Computed values

## Se<sub>7</sub>TaTeW<sub>3</sub> (space group P3m1, No. 156)
r²SCAN+D3(BJ) results
lowest optical phonon at the zone centre (negative if imaginary): 14.75 cm⁻¹

## La3NOS2 (space group C2/m), +2.25% shear strain between [100] and [010]
r2SCAN meta-GGA results
lowest optical phonon at the zone centre (negative if imaginary): 62.42 cm⁻¹
mean electronic relative permittivity: 5.588
long-wavelength refractive index (mean over directions): 2.364

## Ge<sub>2</sub>O<sub>6</sub>Zr (space group P-31m, No. 162)
DFT (PBEsol) results
lowest optical phonon at the zone centre (negative if imaginary): 172.3 cm⁻¹
mean electronic relative permittivity: 4.712
mean lattice thermal conductivity at 300 K: 16.59 W/(m K)
lattice thermal conductivity across the c axis at 300 K: 17.18 W/(m K)
lattice thermal conductivity along the c axis at 300 K: 15.42 W/(m K)
mean lattice thermal conductivity at 300 K with a single isotope of each element: 16.98 W/(m K)

## As<sub>2</sub>Cd (space group I4<sub>1</sub>22, No. 98), -4.5% isotropic strain within the (110) plane
HSE06 hybrid DFT results
lowest optical phonon at the zone centre (negative if imaginary): 48.72 cm⁻¹

## AgAu<sub>5</sub> (space group Cmmm, No. 65)
DFT (PBEsol) results
lowest optical phonon at the zone centre (negative if imaginary): 67.70 cm⁻¹

## Pt<sub>3</sub>V (space group Pm-3m, No. 221)
DFT-LDA results
lowest optical phonon at the zone centre (negative if imaginary): 113.6 cm⁻¹

## As<sub>4</sub>Li<sub>6</sub>LuY (space group C2/m, No. 12), +3% isotropic strain within the (100) plane
DFT (PBEsol) results
lowest optical phonon at the zone centre (negative if imaginary): 77.25 cm⁻¹

## Au<sub>2</sub>F<sub>6</sub>Ra (space group Immm, No. 71)
PET-MAD-S 1.6 (machine-learned potential) results
lowest optical phonon at the zone centre (negative if imaginary): -57.37 cm⁻¹

## AgCuIn (space group I4mm)
r2SCAN meta-GGA results
remark: doubtful: it relaxed to a cell whose proportions differ from the given one's by over 8%
lowest optical phonon at the zone centre (negative if imaginary): 100.5 cm⁻¹

## Al<sub>3</sub>As<sub>3</sub>InSb (space group P3m1, No. 156)
DFT (PBEsol) results
lowest optical phonon at the zone centre (negative if imaginary): 39.80 cm⁻¹
mean lattice thermal conductivity at 300 K: 17.90 W/(m K)
lattice thermal conductivity across the c axis at 300 K: 21.18 W/(m K)
lattice thermal conductivity along the c axis at 300 K: 11.34 W/(m K)
mean lattice thermal conductivity at 300 K with a single isotope of each element: 17.99 W/(m K)

## wurtzite MgTe
DFT (PBEsol) results
lowest optical phonon at the zone centre (negative if imaginary): 36.35 cm⁻¹
mean lattice thermal conductivity at 300 K: 8.642 W/(m K)
lattice thermal conductivity across the c axis at 300 K: 8.250 W/(m K)
lattice thermal conductivity along the c axis at 300 K: 9.427 W/(m K)
mean lattice thermal conductivity at 300 K with a single isotope of each element: 8.889 W/(m K)

## LaPd2Al (space group R-3m)
HISS results
lowest optical phonon at the zone centre (negative if imaginary): 88.11 cm⁻¹

## MgMo<sub>2</sub>O<sub>4</sub> (space group Fd-3m, No. 227), at a pressure of 12 GPa
HSE06 hybrid DFT results
lowest optical phonon at the zone centre (negative if imaginary): -732.9 cm⁻¹

## tetragonal rutile O<sub>2</sub>Sn, +0.75% isotropic strain within the (100) plane
PBEsol+D3(BJ)-ATM+SOC results
lowest optical phonon at the zone centre (negative if imaginary): 99.71 cm⁻¹

## Zr2N2Te (space group P63/mmc), +1% biaxial strain in the (0001) plane
HSE06 hybrid DFT results
lowest optical phonon at the zone centre (negative if imaginary): 69.30 cm⁻¹

## open-framework Si (Si24), -1% isotropic strain within the (010) plane
r2SCAN meta-GGA results
lowest optical phonon at the zone centre (negative if imaginary): 55.85 cm⁻¹